At the PBEsol ΔSCF on r2SCAN+rVV10 geometries level, a C atom (in C13H17HfO4; bonded to O and 3 C) of the adsorbed product of the step O-Hf(MeCp)2(OMe)* + O3 → O-Hf(MeCp)(OMe)(MeCpO3)* (earlier: Hf(MeCp)2Me(OMe) binds at O-H and loses Me as CH4) on SiO2(101) (α-cristobalite, single SiOH: 4.9 nm⁻²) (adsorbed at an areal density of 0.61/nm²) (remark: its lab check passed, but had no case like this; the product may have lower forms) shows a core-level C 1s binding energy (from the vacuum level of the adsorbate-free surface, calibrated to one measured line) of 292.16 eV.

At the PBEsol ΔSCF on r2SCAN+rVV10 geometries level, a C atom (bonded to O and 2 C) of intact adsorbed acetylacetone (enol) on bare monoclinic HfO2(-111) (coverage 0.76 per nm²) (remark: its lab check passed, but had no case like this; at best metastable, as a reacted form is lower) shows a core-level C 1s binding energy (from the vacuum level of the adsorbate-free surface, calibrated to one measured line) of 291.81 eV.